{"compound": "Ti2NbGaH", "space_group": "P4/mmm", "method": "r²SCAN", "phonon-limited resistivity at 300 K along the best direction in r2SCAN [μΩ cm]": 79.35, "ratio of the highest to the lowest resistivity by direction in r2SCAN": 1.02, "phonon-limited resistivity at 77 K by Ziman's formula in r2SCAN [μΩ cm]": 14.00, "rise of the phonon-limited resistivity with temperature at 300 K in r2SCAN [% per K]": 0.359, "Drude lifetime of the electrons at 300 K in r2SCAN [fs]": 4.4, "plasma energy in r2SCAN [eV]": 3.73}
{"compound": "intermetallic Na2GaAlSn4", "space_group": "P2_1", "method": "r²SCAN", "shear modulus [GPa]": 26, "Young's modulus [GPa]": 64}
{"compound": "rhenium iridium boride Re2IrB6", "space_group": "Pmmn", "method": "r²SCAN", "density [g/cm³]": 12.60, "energy above competing phases [meV/atom]": 53, "cohesive energy [eV/atom]": 6.91, "states at Fermi level [per eV per atom]": 0.20}
{"compound": "intermetallic Sr2BeAl", "space_group": "R3m", "method": "DFT-LDA", "volume [Å³/atom]": 31.0}
{"compound": "titanium vanadium oxide TiV2O6", "space_group": "P4_2/mnm", "method": "r²SCAN", "energy of formation [eV/atom]": -2.83}
{"compound": "F3Nb2O3", "space_group": "C2/c", "method": "G0W0 from r2SCAN", "narrowing of the bands at the Fermi level by G0W0 from r2SCAN [%]": 5, "occupied bandwidth by G0W0 from r2SCAN [eV]": 0.45, "quasiparticle weight Z at the Fermi level by G0W0 from r2SCAN": 0.57}
{"compound": "Li2Ca(O2)2", "space_group": "C2/m", "method": "the Bethe-Salpeter equation for an X-ray absorption spectrum (on r2SCAN's bands)", "cross-section at the first peak of the O K edge by the Bethe-Salpeter equation [Mb]": 5.44}
{"compound": "silicon ditelluride", "space_group": "I-42d", "system": "temperature: 900, bands: hse06, carriers: electrons, doping: 19", "method": "r2SCAN's bands fitted to HSE06's (with spin-orbit coupling)", "band gap of the bands used, in HSE06 with spin-orbit coupling [eV]": 1.54}
{"compound": "O12Ra4SnTi2Zr", "space_group": "P6_3mc", "method": "HSE", "calculated least direct gap [eV]": 4.27, "density [g/cm³]": 8.08, "energy above competing phases [meV/atom]": -7}
{"compound": "(010) FeIrSb5Te surface", "space_group": "C2/m", "system": "spin-paired calculation", "method": "r²SCAN", "work function [eV]": 4.61}
{"compound": "scandium hafnium boride ScHfB4", "space_group": "Pmma", "method": "r²SCAN", "calculated band gap [eV]": 0.00}
{"compound": "AuBaLaMgO6", "space_group": "R3", "method": "r²SCAN", "net moment [μB/atom]": 0.00}
{"compound": "(100) NaCl-type yttrium monotelluride surface", "method": "r²SCAN", "surface energy [J/m2]": 0.30}
{"compound": "BaNiF6", "space_group": "R-3m", "method": "r²SCAN", "bulk modulus [GPa]": 59}
{"compound": "scandium zirconium niobium nitride Sc4Zr3NbN8", "space_group": "I4/mmm", "method": "isotropic Eliashberg theory in r2SCAN", "superconducting temperature by isotropic Eliashberg theory [K]": 3.1}
{"compound": "rubidium copper tantalum telluride RbCu2TaTe4", "space_group": "Ama2", "method": "r2SCAN+rVV10", "density [g/cm³]": 6.08, "energy above competing phases [meV/atom]": -5, "cohesive energy [eV/atom]": 3.96}
{"compound": "B2IrO6Sc", "space_group": "R-3", "system": "temperature: 300", "method": "r²SCAN", "lattice thermal conductivity in its best direction at 300 K by the Boltzmann equation in r2SCAN [W/(m K)]": 25.29, "mean lattice thermal conductivity with one isotope of each element at 300 K by the Boltzmann equation in r2SCAN [W/(m K)]": 22.86, "share of the heat-carrying phonons' scattering that is by four-phonon collisions at 300 K by the Boltzmann equation in r2SCAN [%]": 2.5, "free path beyond which half of the heat is carried at 300 K by the Boltzmann equation in r2SCAN [nm]": 71.5, "lattice thermal conductivity along a at 300 K by the Boltzmann equation in r2SCAN [W/(m K)]": 25.29, "lattice thermal conductivity along b at 300 K by the Boltzmann equation in r2SCAN [W/(m K)]": 25.29}
{"compound": "barium lanthanum zinc oxide BaLa2ZnO5", "space_group": "I4/mcm", "method": "HSE", "calculated least direct gap [eV]": 4.93}
{"compound": "Rb2KTe3", "space_group": "Pbam", "method": "an independent-particle absorption spectrum (r2SCAN+rVV10, shifted to HSE06's gap)", "calculated height of the onset of absorption above the band gap [eV]": 0.45, "birefringence at 589 nm": 0.789, "refractive index at 589 nm": 2.50}
{"compound": "GeS4Tl2", "space_group": "C2/m", "method": "r2SCAN+rVV10", "volume [Å³/atom]": 26.4}
{"compound": "calcium palladium oxide Ca7Pd3O12", "space_group": "C2", "system": "gap: HSE06, wavelength: 193, period: 100, width: 30, height: 150", "method": "an index that was given by hand", "remark": "a lower bound, with an index that was given by hand", "wire-grid extinction ratio at 193 nm [dB]": 64.4}
{"compound": "(100) aluminium phosphide surface", "space_group": "Iba2", "method": "r²SCAN", "ionization energy [eV]": 6.00}
{"compound": "Be3CaO7Te", "space_group": "P6_3mc", "method": "r²SCAN", "density [g/cm³]": 4.46, "energy above competing phases [meV/atom]": 124, "cohesive energy [eV/atom]": 5.32}
{"compound": "CdLi5NbRh4Sc4Sn5", "space_group": "I-4", "method": "r2SCANh", "net moment [μB/atom]": 0.00}
{"compound": "calcium hafnium nitride CaHf2N3", "space_group": "C2/m", "method": "r²SCAN", "net moment [μB/atom]": 0.00}
{"compound": "(213) intermetallic NbW2 surface", "space_group": "I4/mmm", "method": "r²SCAN", "surface energy [J/m2]": 3.42}
{"compound": "potassium gallium tin germanide K4Ga4Sn12Ge7", "space_group": "P-43n", "method": "HSE", "calculated least direct gap [eV]": 1.15}
{"compound": "GeNi4Si7", "space_group": "P-43m", "method": "r²SCAN", "net moment [μB/atom]": 0.00}
{"compound": "calcium titanium chloride CaTiCl6", "space_group": "R-3", "method": "r2SCAN+U+rVV10", "bulk modulus [GPa]": 27}
{"compound": "Ba2SeSn4Te5", "space_group": "P-3m1", "method": "r2SCAN+rVV10", "net moment [μB/atom]": 0.00}
{"compound": "Ni3W4S8Br6", "space_group": "P312", "method": "r2SCAN+rVV10", "density [g/cm³]": 6.13, "energy above competing phases [meV/atom]": 13, "cohesive energy [eV/atom]": 4.70}
{"compound": "Cu3STaTe3", "space_group": "R3m", "system": "temperature: 300", "method": "Boltzmann equation in PET-MAD, on a structure that the potential relaxed and DFT didn't", "mean lattice thermal conductivity at 300 K by the Boltzmann equation in a learned potential [W/(m K)]": 4.96, "lattice thermal conductivity in its best direction at 300 K by the Boltzmann equation in a learned potential [W/(m K)]": 5.03, "lattice thermal conductivity in its worst direction at 300 K by the Boltzmann equation in a learned potential [W/(m K)]": 4.93, "ratio of the best direction's lattice thermal conductivity to the worst's at 300 K by the Boltzmann equation in a learned potential": 1.02, "mean lattice thermal conductivity with one isotope of each element at 300 K by the Boltzmann equation in a learned potential [W/(m K)]": 5.04, "mean width of the phonons, as a share of their frequency, at 300 K by the Boltzmann equation in a learned potential [%]": 2.10}